Computed values

1. Ac1 Bi1 Pd2 in #225: DFT-r2SCAN mass density 11.28 g/cm³, energy above the convex hull of competing phases 148 meV atom⁻¹, crystal binding energy relative to isolated atoms 4.19 eV atom⁻¹, D(E<sub>F</sub>) 0.30 per eV per atom
2. Fe1 Li1 O4 Rb2 in #36: PBE0 ΔH<sub>f</sub> -1.47 eV atom⁻¹